First-principles data

MgBi$_2$F$_{12}$ in P-1, isolated sheet, 2 layers; rVV10; ionization potential 10.58 eV
Gd$_2$Ge$_2$O$_7$ (110) in C2/m, 11.1 Å film; r2SCAN; ionization potential 6.53 eV